At the PBEsol level, γ-VH2 in Fm-3m shows a mean density of states in a window of roughly ±0.2 eV centred on EF of 0.466 states/eV per atom and a Fermi velocity averaged over the Fermi surface of 3.475 10⁵ m/s.
According to vdW-DF-cx, Ga4N3Sb in P-43m has a mean density of states in a window of roughly ±0.2 eV centred on EF of 0.241 states/eV per atom, a G_Hill of 39.24 GPa, a modulus of elasticity (Hill average) of 104.9 GPa, a C11 of 146.9 GPa, a C12 of 87.23 GPa and a C44 of 47.13 GPa.
According to LDA, AlCoTa in Cmmm (at 4.5 GPa) has a mean density of states in a window of roughly ±0.2 eV centred on EF of 0.768 states/eV per atom.
At the LDA level, Re2SSe2Te in P3m1 shows a mean density of states in a window of roughly ±0.2 eV centred on EF of 0.810 states/eV per atom and a maximum local spin moment of 0.000 μB.